Task: estimate the optB86b-vdW result for KNaCa2Cl2Br4 (#38).
Answer: E_mix (ref. KCaClBr2 and NaCaClBr2, both Cmcm) 2.616 meV/atom